Simulation summary

- substitutional N on the Si site near the Si(001) surface covered with SiO$_2$, 1.4 Å into the Si from interface 2, at a site bonded to 4 Si: TASK (remark: one site in one model; one charge is only metastable; the same calculation in HSE06 missed its lab check) transition level above valence band of Si (+1/0) -0.07 eV
- a Si dangling bond (backed by two Si and one O) with B in place of the Si near the interface of HfSiO4 on Si(001), 0.7 Å into the Si from interface 1, the upper (001) face of Si against HfSiO4: HISS (remark: one site in one model; a metastable level in HSE06; a nearby site is lower; a lower state of another sort isn't counted; includes a wider rearrangement of the stack; the carrier is trapped on other atoms nearby; the same calculation in HSE06 missed its lab check) transition level above valence band of Si (+1/0) 0.91 eV